Calculated properties

| Compound | Functional | Distance to the nearest Re atom (at its lowest site) [Å] | Height above the clean surface's outermost atom (at its lowest site) [Å] | Bader charge (at its lowest site) [e] | Magnitude of its Hirshfeld spin moment (at its lowest site) [μB] | Energy in the hcp hollow less that in the fcc hollow [eV] |
|---|---|---|---|---|---|---|
| isolated Zn adatom on Re(0001) | r²SCAN+rVV10 | 2.61 | 2.06 | 0.15 | 0.00 | 0.085 |